With HSE06 hybrid DFT, we obtain for the H_i–V_Ga complex in zinc-blende gallium(III) arsenide (total spin moment of 1 μB in the -1 charge state and 0 μB in the -2 charge state) (remark: such values missed their lab check) an emission linewidth at 0 K for electron capture by the -1 charge state of 0.12 eV and a luminescence band width at 0 K for capture of a hole by the defect with charge -2 of 0.09 eV. Calculations on the H_i–W_Hf complex in monoclinic hafnium dioxide [P21/c] (total spin moment of 1 μB in the 0 charge state and 2 μB in the -1 charge state) with DD-r2SCAN (remark: the host also self-traps holes; such values missed their lab check) yield a luminescence band width at 0 K for capture of a hole by the defect with charge -1 of 0.53 eV. Calculations on the In_Ge–In_Ge complex in germanium-I (total spin moment of 1 μB in the -1 charge state and 0 μB in the -2 charge state) with DD-r2SCAN (remark: the pair isn't bound at some charges; such values missed their lab check) yield a luminescence band width at 0 K for capture of a hole by the defect with charge -2 of 0.10 eV. With HISS, we obtain for Mg on Si's site next to Si on C's site in 4H-SiC [P63mc] (on the hexagonal site of Si and the quasi-cubic site of C, net spin 1 μB at charge +1 and 0 μB at charge 0, in a metastable form at charge 0) (remark: it has rearranged away from the named sites; one charge is never the lowest (negative U); such values missed their lab check) an emission linewidth at 0 K for electron capture by the +1 charge state of 0.40 eV and a luminescence band width at 0 K for capture of a hole by the defect with charge 0 of 0.28 eV. Calculations on Ni_Y in cubic yttrium(III) oxide (Y site, CN = 6 (O), d_avg = 2.28 Å, M = 1 μB (q = -2), 0 μB (q = -3), metastable at q = -3) with DD-r2SCAN (remark: it has rearranged away from the named sites; the host also self-traps holes; such values missed their lab check) yield a luminescence band width at 0 K for capture of a hole by the defect with charge -3 of 0.48 eV. Calculations on Mo on Al's site in wurtzite AlN [P63mc] (net spin 0 μB at charge +3 and 1 μB at charge +2) with HISS (remark: such values missed their lab check) yield an emission linewidth at 0 K for electron capture by the +3 charge state of 0.59 eV. With HSE06 hybrid DFT, we obtain for the V_O–Ga_Al complex in α-aluminium oxide (total spin moment of 1 μB in the -1 charge state and 0 μB in the -2 charge state) (remark: such values missed their lab check) a luminescence band width at 0 K for capture of a hole by the defect with charge -2 of 0.63 eV. Calculations on Sb_In in zinc-blende indium(III) phosphide (total spin moment of 0 μB in the +2 charge state and 1 μB in the +1 charge state) with DD-r2SCAN (remark: such values missed their lab check) yield an emission linewidth at 0 K for electron capture by the +2 charge state of 0.20 eV and a luminescence band width at 0 K for capture of a hole by the defect with charge +1 of 0.19 eV. Calculations on Al_Ge in hexagonal germanium oxide (total spin moment of 1 μB in the 0 charge state and 0 μB in the -1 charge state) with DD-r2SCAN (remark: such values missed their lab check) yield an emission linewidth at 0 K for electron capture by the 0 charge state of 0.65 eV. With r2SCAN meta-GGA, we obtain for Au on Si's site next to Ga on Si's site in diamond cubic Si [Fd-3m] (net spin 1 μB at charge +1 and 2 μB at charge 0) (remark: the spin is unsure; such values missed their lab check) an emission linewidth at 0 K for electron capture by the +1 charge state of 0.07 eV and a luminescence band width at 0 K for capture of a hole by the defect with charge 0 of 0.04 eV. Calculations on Cl on S's site in 2H-MoS2 [P63/mmc] (net spin 0 μB at charge +1 and 1 μB at charge 0) with HSE06 hybrid DFT (remark: such values missed their lab check) yield a luminescence band width at 0 K for capture of a hole by the defect with charge 0 of 0.22 eV. With DD-r2SCAN, we obtain for interstitial Ta in β-Si3N4 [P63/m] (net spin 3 μB at charge +2 and 2 μB at charge +1) (remark: such values missed their lab check) an emission linewidth at 0 K for electron capture by the +2 charge state of 0.53 eV and a luminescence band width at 0 K for capture of a hole by the defect with charge +1 of 0.57 eV. With DD-r2SCAN, we obtain for Fe_Zn in zinc-blende ZnTe (total spin moment of 4 μB in the 0 charge state and 3 μB in the -1 charge state) (remark: such values missed their lab check) an emission linewidth at 0 K for electron capture by the 0 charge state of 0.12 eV and a luminescence band width at 0 K for capture of a hole by the defect with charge -1 of 0.12 eV. Calculations on the H_i–V_O complex in ordered Hf0.5Zr0.5O2 [Pc] (2Hf+1Zr-coordinated O site (mean 2.11 Å), net spin polarization 1 μB in the +2 charge state and 0 μB in the +1 charge state, +1 state taken in its metastable configuration) with DD-r2SCAN (remark: one charge is never the lowest (negative U); the pair isn't bound at some charges; the host also self-traps holes; such values missed their lab check) yield a luminescence band width at 0 K for capture of a hole by the defect with charge +1 of 0.48 eV. Calculations on the Zn_Ga–N_O complex in indium gallium zinc oxide (InGaZnO4) [P2/m] (ordered cation arrangement, at the O site with 2 Ga and 2 Zn nearest neighbours, mean distance 1.99 Å, net magnetization 2 μB in charge state 0 and 1 μB in charge state -1, metastable structure in charge state -1) with HISS (remark: one charge is never the lowest (negative U); the pair isn't bound at some charges; such values missed their lab check) yield an emission linewidth at 0 K for electron capture by the 0 charge state of 0.51 eV and a luminescence band width at 0 K for capture of a hole by the defect with charge -1 of 0.45 eV. Calculations on Re on Sn's site in rutile SnO2 [P42/mnm] (net spin 2 μB at charge +1 and 3 μB at charge 0) with HSE06 hybrid DFT (remark: such values missed their lab check) yield a luminescence band width at 0 K for capture of a hole by the defect with charge 0 of 0.53 eV. With DD-r2SCAN, we obtain for the V_O–C_O complex in β-gallia (at O sites with 4 Ga neighbors (average 2.01 Å) and 3 Ga neighbors (average 1.87 Å), spin moment 1 μB in the -1 charge state and 0 μB in the -2 charge state, with the -1 charge state in a metastable structure) (remark: one charge is never the lowest (negative U); the host also self-traps holes; such values missed their lab check) a luminescence band width at 0 K for capture of a hole by the defect with charge -2 of 0.51 eV. Calculations on the V_O–In_Zn complex in wurtzite zinc(II) oxide (total spin moment of 1 μB in the +2 charge state and 0 μB in the +1 charge state) with HSE06 hybrid DFT (remark: one charge is never the lowest (negative U); the pair isn't bound at some charges; such values missed their lab check) yield an emission linewidth at 0 K for electron capture by the +2 charge state of 0.37 eV. Calculations on V_Mg in B1 magnesia (total spin moment of 3 μB in the +1 charge state and 2 μB in the 0 charge state) with HISS (remark: such values missed their lab check) yield an emission linewidth at 0 K for electron capture by the +1 charge state of 0.67 eV. With HISS, we obtain for N_O in hexagonal lanthanum(III) oxide (total spin moment of 1 μB in the 0 charge state and 0 μB in the -1 charge state) (remark: the host also self-traps holes; such values missed their lab check) a luminescence band width at 0 K for capture of a hole by the defect with charge -1 of 0.44 eV. With HISS, we obtain for Ni_Hf in zircon-type hafnium orthosilicate (total spin moment of 3 μB in the -1 charge state and 2 μB in the -2 charge state) (remark: such values missed their lab check) an emission linewidth at 0 K for electron capture by the -1 charge state of 0.58 eV and a luminescence band width at 0 K for capture of a hole by the defect with charge -2 of 0.56 eV. With r2SCAN meta-GGA, we obtain for C_O in baddeleyite (zirconium oxide) (O site, CN = 4 (Zr), d_avg = 2.21 Å, M = 1 μB (q = +1), 0 μB (q = 0), metastable at q = +1) (remark: one charge is never the lowest (negative U); the host also self-traps holes; such values missed their lab check) a luminescence band width at 0 K for capture of a hole by the defect with charge 0 of 0.52 eV. Calculations on Ni_B in c-boron nitride (total spin moment of 2 μB in the -1 charge state and 1 μB in the -2 charge state) with HISS (remark: such values missed their lab check) yield a luminescence band width at 0 K for capture of a hole by the defect with charge -2 of 0.54 eV.